| Compound | System | Functional | Br–H distance (bond broken in the reaction) [Å] | MBO of the Br–H bond that breaks in the reaction | Pt-Br bond distance (bond that forms during the reaction) [Å] | Pt–Br Mayer BO (bond made in the reaction) | Pt-H bond distance (bond that forms during the reaction) [Å] | Pt–H Mayer BO (bond made in the reaction) |
|---|---|---|---|---|---|---|---|---|
| pre-reaction complex of the gas-phase oxidative addition PtCl2(CO) + HBr → PtHBrCl2(CO) | singlet spin state | ωB97X-D3(BJ) | 1.44 | 0.92 | 2.50 | 0.46 | 2.93 | 0.00 |